r2SCAN+D3(BJ) gives Zr3S5Te (P3m1) (+3% uniaxial strain along [11-20]) a unit-cell edge length a of 3.726 angstrom, a c lattice constant of 17.97 angstrom, a ρ of 4.241 g/cm3, a ⟨d_NN⟩ of 2.592 angstrom, a shortest Te nearest-neighbour distance of 2.884 angstrom and a longest Te bond length in the first coordination shell of 2.917 angstrom. DFT-r2SCAN gives HgTl2PbBr4 (C2/m) (-1.5% biaxial strain in the (010) plane) (remark: without LO-TO splitting) a top zone-centre optical mode of 129 cm⁻¹. DFT-PBEsol predicts that ScAsSe₃ (P2₁/m) has a compression modulus of 38 GPa. DFT-r2SCAN gives InGa₃AsN₃ (Pm) a calculated E_gap of 0.0 eV. DFT-r2SCAN gives CsRb₂BiF₆ (R3) an electron effective mass of 1.70 m0. DFT-PBEsol predicts that GaAl₄BP₆ (Cm) has a lowest zone-centre optic mode frequency (negative when imaginary) of 81.93 cm⁻¹. DFT-PBEsol gives MoAu₃Zn₂ (P4/mmm) (using the MoRh₃Zn₂ cell parameters) an average DOS within approximately ±0.2 eV of the Fermi level of 0.401 states/eV per atom, a directionally averaged bare plasma frequency of 6.704 eV, an intraband plasma frequency ω_p (E ∥ ab) of 7.386 eV, an unscreened plasma frequency along c of 5.073 eV, a directionally averaged resistivity–mean free path product of 8.831 10⁻¹⁶ Ω m² and an in-plane ρ_0 × λ (⊥ c) of 7.467 10⁻¹⁶ Ω m². DFT-r2SCAN predicts that MgTi₅ (P-6m2) (at a pressure of 10 GPa) has a unit-cell edge length a of 2.869 angstrom, a c lattice constant of 13.89 angstrom, a ρ of 4.421 g/cm3, a ⟨d_NN⟩ of 2.777 angstrom, a shortest Mg nearest-neighbour distance of 2.869 angstrom and a longest Mg bond length in the first coordination shell of 2.984 angstrom. AM05 gives GeTe2 (P-3m1) (on the lattice of SiTe2) an average DOS within approximately ±0.2 eV of the Fermi level of 0.668 states/eV per atom and a mean Fermi speed of 5.823 10⁵ m/s. DFT-PBEsol predicts that BaCaIr₂Ge₆ (Amm2) has a volume of 20 Å3/atom. SG4 gives Mg3CdO4 (Cmmm) a volume of 10 Å3/atom. DFT-PBEsol gives Nb4Ag3 (P6/mmm) a compression modulus of 173 GPa. PET-MAD-S 1.6 (machine-learned potential) gives Mg₂Bi₂S₄IBr (Cm) an E_f of -1.1 eV per atom. BEEF-vdW gives NiPTe (P3m1) an average DOS within approximately ±0.2 eV of the Fermi level of 0.440 states/eV per atom and a mean Fermi speed of 6.634 10⁵ m/s. DFT-r2SCAN predicts that CaHgC₄N₄S₄ (I-4) has an electron effective mass of 1.75 m0. DFT-PBEsol gives MgCd₂ZnSe₄ (Pmm2) a directionally averaged hole effective mass (harmonic mean) of 0.247 m0, a G_VRH of 17.57 GPa, a Hill-averaged Young's modulus of 47.49 GPa, a Poisson's ratio ν_H in the Hill approximation of 0.352 and a v_L (polycrystal) of 3.913 km/s.